First-principles data

r2SCAN+rVV10 predicts that the (001) surface of GaTi2VO8 in Pmma has a VBM depth below vacuum (semi-local functional) of 7.49 eV and a CBM depth below vacuum (semi-local functional) of 5.73 eV.

hybrid DFT (HSE06) predicts that LaPI in C2/m has a calculated E_g of 0.64 eV.

derived from a search for surface states (r2SCAN) gives CaBePH in P3m1 a bulk bandgap retention at the surface with a semilocal functional of 86 %.

DFT (r2SCAN) gives Ni2ZnAl in Fm-3m a volume of 11.7 Å³ per atom.